First-principles data

tetragonal Mg<sub>4</sub>SeTe<sub>3</sub> in I-42m, no. 121, ε<sub>biax</sub> = +0.8% in the (001) plane
functional: DFT-LDA
E<sub>strained</sub> − E<sub>unstrained</sub>: 0.369 meV atom⁻¹
mean in-plane normal stress in the tension-positive convention: 0.282 GPa

orthorhombic Zn<sub>2</sub>AsN<sub>3</sub> in Cmc2<sub>1</sub>, no. 36
functional: PET-OMAD-S (machine-learned potential)
lowest optical phonon frequency at Γ (imaginary shown as negative): 110.2 1/cm

trigonal In<sub>3</sub>NAs<sub>2</sub> in P3m1, no. 156
functional: PET-OMat-S (machine-learned potential)
remark: without LO-TO splitting
top zone-centre optical mode: 487 1/cm

cubic AuNiSb in F-43m, no. 216
functional: GGA-PBEsol
resistivity ρ at 300 K: 12 uOhm cm